GGA-PBEsol predicts that Mg3Zn3Se5O in R32 (remark: doubtful: the cell and its end members may not have kept one structure) has an enthalpy of mixing ΔH_mix from the P-6m2 end members MgZnO2 and MgZnSe2 of 116.1 meV per atom.